DFT results

With strained cells' levels (r2SCAN, without spin-orbit coupling), we obtain for Cu$_{2}$SiTe$_{3}$ (space group Cc) a hole deformation potential of 2.3 eV.